Formula & Space group & Case & Theory & Result \\
\hline
MgHg5Se6 & R32 & - & PBEsol & formation energy from the elements -0.30 eV/atom \\
Co1 Cu1 Pd2 Sn4 & P3m1 & - & MVS & N(E) within ~0.2 eV of EF 0.542 states/eV per atom \\
C4 F2 O2 Tl1 & P-1 & -0.75% uniaxial strain along [010] & PBEsol & strain energy Es 0.055 meV/atom; axial stress under uniaxial loading (tensile positive) -0.087 GPa \\
F1 Na3 S1 & Pm-3m & - & r²SCAN & median photon energy of the optical transitions 7.286 eV \\